LDA predicts that Al3InN4 (Cm) (uniaxially strained by -1.5% along [010]) has a calculated minimum direct band gap of 2.177 eV. PET-OMat-S (machine-learned potential) predicts that Cd2PCl (P3m1) has a cell volume per atom of 29.5 Å^3/atom.